Simulation summary

When Na3SbO3 (I-43m) is calculated with DFT (r2SCAN), the Raman shift Δν̃ of the most intense peak is 672 cm^-1, the area percentage of the strongest Raman peak is 27, the scattering efficiency of the strongest Raman-active phonon is 120 ×10⁻⁹ per cm per sr, the Raman efficiency summed over all modes is 420 ×10⁻⁹ per cm per sr and the average electronic dielectric constant is 3.23. When BiAlO3 (P4mm) is calculated with DFT (r2SCAN), the Raman shift Δν̃ of the most intense peak is 280 cm^-1, the area percentage of the strongest Raman peak is 69, the scattering efficiency of the strongest Raman-active phonon is 460 ×10⁻⁹ per cm per sr, the Raman efficiency summed over all modes is 670 ×10⁻⁹ per cm per sr and the average electronic dielectric constant is 5.22. When Sn2NiFeNb2 (I-42d) is calculated with DFT (r2SCAN), the Raman shift Δν̃ of the most intense peak is 206 cm^-1, the area percentage of the strongest Raman peak is 38, the scattering efficiency of the strongest Raman-active phonon is 10000 ×10⁻⁹ per cm per sr, the Raman efficiency summed over all modes is 27000 ×10⁻⁹ per cm per sr and the average electronic dielectric constant is 24.25. We ran r2SCAN+rVV10 and r2SCAN on BiIn2S4 (P4/nnc) and found that its Raman shift Δν̃ of the most intense peak is 319 cm^-1, its area percentage of the strongest Raman peak is 27, its scattering efficiency of the strongest Raman-active phonon is 1700 ×10⁻⁹ per cm per sr, its Raman efficiency summed over all modes is 6200 ×10⁻⁹ per cm per sr and its average electronic dielectric constant is 6.52. We ran DFT (r2SCAN) on SrSiTeO6 (P312) and found that its Raman shift Δν̃ of the most intense peak is 745 cm^-1, its area percentage of the strongest Raman peak is 65, its scattering efficiency of the strongest Raman-active phonon is 290 ×10⁻⁹ per cm per sr, its Raman efficiency summed over all modes is 450 ×10⁻⁹ per cm per sr and its average electronic dielectric constant is 3.14. We ran DFT (r2SCAN) on WZ AlAs and found that its Raman shift Δν̃ of the most intense peak is 354 cm^-1, its area percentage of the strongest Raman peak is 47, its scattering efficiency of the strongest Raman-active phonon is 180 ×10⁻⁹ per cm per sr, its Raman efficiency summed over all modes is 390 ×10⁻⁹ per cm per sr and its average electronic dielectric constant is 8.20. Experimentally, AlAs (sphalerite, F-43m) has an electronic permittivity of 8.16 (extrapolated to high frequency). When Ba(OH)I·4H2O (P-1) is calculated with r2SCAN+rVV10 and r2SCAN, the Raman shift Δν̃ of the most intense peak is 2965 cm^-1, the area percentage of the strongest Raman peak is 10, the scattering efficiency of the strongest Raman-active phonon is 55 ×10⁻⁹ per cm per sr, the Raman efficiency summed over all modes is 530 ×10⁻⁹ per cm per sr and the average electronic dielectric constant is 2.69. We ran DFT (r2SCAN) on Y2Mo3O12 (P-421m) and found that its Raman shift Δν̃ of the most intense peak is 979 cm^-1, its area percentage of the strongest Raman peak is 20, its scattering efficiency of the strongest Raman-active phonon is 160 ×10⁻⁹ per cm per sr, its Raman efficiency summed over all modes is 780 ×10⁻⁹ per cm per sr and its average electronic dielectric constant is 3.22. We ran r2SCAN+rVV10 and r2SCAN on ordered W0.5Mo0.5Se2 (Cmm2) and found that its Raman shift Δν̃ of the most intense peak is 251 cm^-1, its area percentage of the strongest Raman peak is 70, its scattering efficiency of the strongest Raman-active phonon is 2800 ×10⁻⁹ per cm per sr, its Raman efficiency summed over all modes is 4100 ×10⁻⁹ per cm per sr and its average electronic dielectric constant is 12.00. When InAlP2 (P-4m2) is calculated with DFT (r2SCAN), the Raman shift Δν̃ of the most intense peak is 340 cm^-1, the area percentage of the strongest Raman peak is 43, the scattering efficiency of the strongest Raman-active phonon is 920 ×10⁻⁹ per cm per sr, the Raman efficiency summed over all modes is 2100 ×10⁻⁹ per cm per sr and the average electronic dielectric constant is 8.34. We ran DFT (r2SCAN) on Bi2PdFeZr2 (I-42d) and found that its Raman shift Δν̃ of the most intense peak is 74 cm^-1, its area percentage of the strongest Raman peak is 22, its scattering efficiency of the strongest Raman-active phonon is 5500 ×10⁻⁹ per cm per sr, its Raman efficiency summed over all modes is 25000 ×10⁻⁹ per cm per sr and its average electronic dielectric constant is 20.61. When SrAg2SnSe2S2 (C2) is calculated with r2SCAN+rVV10 and r2SCAN, the Raman shift Δν̃ of the most intense peak is 217 cm^-1, the area percentage of the strongest Raman peak is 40, the scattering efficiency of the strongest Raman-active phonon is 6800 ×10⁻⁹ per cm per sr, the Raman efficiency summed over all modes is 17000 ×10⁻⁹ per cm per sr and the average electronic dielectric constant is 6.98. When Zn4P6N12S (I-43m) is calculated with DFT (r2SCAN), the Raman shift Δν̃ of the most intense peak is 740 cm^-1, the area percentage of the strongest Raman peak is 61, the scattering efficiency of the strongest Raman-active phonon is 84 ×10⁻⁹ per cm per sr, the Raman efficiency summed over all modes is 140 ×10⁻⁹ per cm per sr and the average electronic dielectric constant is 4.22. We ran DFT (r2SCAN) on PbReO4Cl (Pmn21) and found that its Raman shift Δν̃ of the most intense peak is 1005 cm^-1, its area percentage of the strongest Raman peak is 20, its scattering efficiency of the strongest Raman-active phonon is 400 ×10⁻⁹ per cm per sr, its Raman efficiency summed over all modes is 2000 ×10⁻⁹ per cm per sr and its average electronic dielectric constant is 4.10. We ran DFT (r2SCAN) on La4N2Se2S (C2/m) and found that its Raman shift Δν̃ of the most intense peak is 565 cm^-1, its area percentage of the strongest Raman peak is 24, its scattering efficiency of the strongest Raman-active phonon is 700 ×10⁻⁹ per cm per sr, its Raman efficiency summed over all modes is 2900 ×10⁻⁹ per cm per sr and its average electronic dielectric constant is 6.80. We ran DFT (r2SCAN) on Ti3GeO8 (C222) and found that its Raman shift Δν̃ of the most intense peak is 176 cm^-1, its area percentage of the strongest Raman peak is 22, its scattering efficiency of the strongest Raman-active phonon is 750 ×10⁻⁹ per cm per sr, its Raman efficiency summed over all modes is 3400 ×10⁻⁹ per cm per sr and its average electronic dielectric constant is 5.42. When TaGaSr2O6 (I4/m) is calculated with DFT (r2SCAN), the Raman shift Δν̃ of the most intense peak is 854 cm^-1, the area percentage of the strongest Raman peak is 24, the scattering efficiency of the strongest Raman-active phonon is 45 ×10⁻⁹ per cm per sr, the Raman efficiency summed over all modes is 190 ×10⁻⁹ per cm per sr and the average electronic dielectric constant is 4.17. We ran DFT (r2SCAN) on Ag2Ta4O11 (R-3c) and found that its Raman shift Δν̃ of the most intense peak is 505 cm^-1, its area percentage of the strongest Raman peak is 20, its scattering efficiency of the strongest Raman-active phonon is 270 ×10⁻⁹ per cm per sr, its Raman efficiency summed over all modes is 1300 ×10⁻⁹ per cm per sr and its average electronic dielectric constant is 5.52. When La3AsS6 (Cmc2_1) is calculated with r2SCAN+rVV10 and r2SCAN, the Raman shift Δν̃ of the most intense peak is 195 cm^-1, the area percentage of the strongest Raman peak is 18, the scattering efficiency of the strongest Raman-active phonon is 1600 ×10⁻⁹ per cm per sr, the Raman efficiency summed over all modes is 8800 ×10⁻⁹ per cm per sr and the average electronic dielectric constant is 6.13. When BiSbF8 (P2_1/m) is calculated with r2SCAN+rVV10 and r2SCAN, the Raman shift Δν̃ of the most intense peak is 632 cm^-1, the area percentage of the strongest Raman peak is 30, the scattering efficiency of the strongest Raman-active phonon is 94 ×10⁻⁹ per cm per sr, the Raman efficiency summed over all modes is 310 ×10⁻⁹ per cm per sr and the average electronic dielectric constant is 2.50. When orthorhombic InAgS2 is calculated with DFT (r2SCAN), the Raman shift Δν̃ of the most intense peak is 268 cm^-1, the area percentage of the strongest Raman peak is 48, the scattering efficiency of the strongest Raman-active phonon is 5000 ×10⁻⁹ per cm per sr, the Raman efficiency summed over all modes is 10000 ×10⁻⁹ per cm per sr and the average electronic dielectric constant is 6.42. We ran r2SCAN+rVV10 and r2SCAN on SeO2 (P2_12_12_1) and found that its Raman shift Δν̃ of the most intense peak is 891 cm^-1, its area percentage of the strongest Raman peak is 33, its scattering efficiency of the strongest Raman-active phonon is 1200 ×10⁻⁹ per cm per sr, its Raman efficiency summed over all modes is 3600 ×10⁻⁹ per cm per sr and its average electronic dielectric constant is 4.03. We ran DFT (r2SCAN) on WNa5O4N (Cmc2_1) and found that its Raman shift Δν̃ of the most intense peak is 931 cm^-1, its area percentage of the strongest Raman peak is 54, its scattering efficiency of the strongest Raman-active phonon is 130 ×10⁻⁹ per cm per sr, its Raman efficiency summed over all modes is 250 ×10⁻⁹ per cm per sr and its average electronic dielectric constant is 3.00. When antifluorite K2Se is calculated with r2SCAN+rVV10 and r2SCAN, the Raman shift Δν̃ of the most intense peak is 124 cm^-1, the area percentage of the strongest Raman peak is 100, the scattering efficiency of the strongest Raman-active phonon is 2.6 ×10⁻⁹ per cm per sr, the Raman efficiency summed over all modes is 2.6 ×10⁻⁹ per cm per sr and the average electronic dielectric constant is 3.08.